According to a mean-field microkinetic model on RPBE//rev-vdW-DF2 (worse than guessing on published processes), thermal ALD of tungsten films on W(110) from WF₆, with SiH₄ as the second reactant (doses: 10 Pa for 2 s then 100 Pa for 10 s, with 5 s purges) (remark: this model missed its lab check; some by-products' volatility is assumed; self-limited growth, with solid WSi2 favoured) has a net growth per cycle (GPC) of W at 100 °C of 0.20 atoms/nm².